Computed values

rhombohedral Pt3S8 in R-3, No. 148 was studied in HSE, where its D(E) averaged from about 0.4 eV below to about 0.4 eV above E_F equals 0.324 states/eV per atom.